DFT results

r2SCAN predicts that Sn3Ge2Si (P3m1) (+0.75% (0001) biaxial strain) has a theoretical band gap of 0.00 eV.